DFT results

With HSE03, we obtain for Nb$_{2}$Pd$_{3}$Ag [P4mm, #99] a theoretical band-gap energy of 0.00 eV. Calculations on ZnTaNi$_{2}$ [P4/mmm, #123] with HSEsol yield a theoretical band-gap energy of 0.00 eV. Calculations on ordered InP$_{0.75}$As$_{0.25}$ [R3m, #160] with DD-RSH-CAM yield a theoretical band-gap energy of 1.01 eV. Calculations on ordered Ba$_{0.5}$Ca$_{0.5}$MoO$_{4}$ [I$\bar{4}$, #82] with SCAN yield a theoretical band-gap energy of 4.01 eV. With HSE, we obtain for Mg$_{2}$Pb$_{3}$S$_{3}$Se$_{2}$ [Imm2, #44] (pressurized to 4 GPa) a theoretical band-gap energy of 0.87 eV. With r²SCAN, we obtain for Nb10Mo [C2/m] (at 2 GPa) a theoretical band-gap energy of 0.00 eV. Calculations on ordered SrCuCrTe$_{0.5}$S$_{2.5}$ [Pm, #6] (using the Ba$_{2}$Cu$_{2}$Cr$_{2}$TeS$_{5}$ cell parameters) with WC yield a theoretical band-gap energy of 0.00 eV. Calculations on B2 RhAl ((001)-plane biaxial strain: +1.5%, cell clamped out of plane) with r²SCAN yield a theoretical band-gap energy of 0.00 eV.